{"formula": "MgSc2SeS2Te", "sg": "P1", "xc": "r²SCAN", "formation energy from the elements [eV atom⁻¹]": -1.58}
{"formula": "TiGaSi", "sg": "Cmcm", "case": "under 12 GPa pressure", "xc": "HSE06", "average volume per atom [Å3/atom]": 13.7}